First-principles data

| Compound | Space group | Case | Method | net magnetic moment μ [μ_B/atom] |
|---|---|---|---|---|
| CoAgCu intermetallic | P3m1 | -4.5% (0001) biaxial strain | r²SCAN | 0.00 |
| Co6SnGeC2 | P4/mmm | - | PW91 | 0.21 |